Simulation summary

Crystal	Space group	Case	Method	Computed least direct gap by G0W0, before the exciton [eV]
CsAgP2O6	C2	gap: G0W0	G0W0@r2SCAN	5.75
Ruddlesden–Popper Zr2Sr3O7	Cmc2_1, No. 36	gap: G0W0	G0W0@r2SCAN	6.08